First-principles data

crystal  symmetry  system  theory  remark  electron affinity (EA) [eV]  measured
YBiO₃(0001) surface  R3̄  19.7 Å thick layer  DFT (LDA)  -  3.86  -
Fr2HgF2Cl2  I4/mmm  (001) surface, 8.0 Å film  DFT-PBEsol  -  2.92  -
orthorhombic Sb2Se3  Pnma  sheet, 2 layers  r²SCAN+rVV10  -  4.27  Sb2Se3 (Pnma): electron affinity 4.15 eV
MgRuO₄(001) surface  P2/c  10.1 Å thick layer  HSE03  doubtful  6.22  -
CaMg₂P₂O₈(101̄1) surface  P3̄  3.8 Å thick layer  AM05  -  2.01  -
MgV₄S₈(001) surface  F4̄3m  4.9 Å thick layer  DFT-HSE06  doubtful: the cells may be in different spin or electronic states, so their differences needn't come from the stated change  5.05  -
CsScS₂(112̄0) surface  P6₃/mmc  3.8 Å thick layer  SOGGA  -  2.13  -
Mn₂TiSe₄(010) surface  Cm  3.5 Å thick layer  HISS  -  4.12  -
Mg₂AgInSe₄(010) surface  Cm  8.5 Å thick layer  DFT-PBEsol  -  4.29  -
barium magnesium fluoride  -  film with its surfaces parallel to the (010) planes, around 7 Å in thickness  DFT-HSE06  -  1.10  -
BeCu₂Br₄(100) surface  I4̄2m  8.4 Å thick layer  r²SCAN+SOC  -  3.08  -
indium monoselenide  -  ultrathin sheet  DFT-r2SCAN  -  4.27  -
BaMgBiH  P4/nmm  (100) surface, 9.4 Å film  r²SCAN+D3(BJ)  -  2.07  -
In₂S₂Se  R3̄m  ultrathin sheet, 2-layer slab  HSEsol  doubtful: the cells may differ in a second way, such as a distortion that only some of them made, so their differences needn't come from the stated change  5.25  -
Ge₂Bi₂Se₅  P3̄m1  ultrathin sheet, 1L  r²SCAN+rVV10  -  4.77  -
MgHf₂O₅(001) surface  Cmcm  15.5 Å thick layer  HSE06@PBE  -  1.46  -
RbFeS₂(001) surface  C2/c  9.5 Å thick layer  DFT-PBEsol  -  4.39  -
Mg₂Cd₃Te₅(100) surface  Imm2  6.9 Å thick layer  DFT-r2SCAN  -  3.37  -
Mo₂S₂SeTe  C2/m  ultrathin sheet, 3-layer slab  r²SCAN+D3(BJ)  doubtful  3.84  -
LaPdGeN  P4/nmm  (100) surface, 3.9 Å film  EV93  -  2.46  -
FrNa₂AsS₄(100) surface  I4̄2m  3.6 Å thick layer  DFT-PBEsol  -  3.28  -
FrLuSe₂(112̄0) surface  R3̄m  10.3 Å thick layer  optB86b-vdW  -  2.44  -
AuGaSe2  Pna21  (010) surface, 4.3 Å film  DFT-HSE06  -  3.62  -
MnPt₃O₈  -  ultrathin sheet  DFT-r2SCAN  -  5.81  -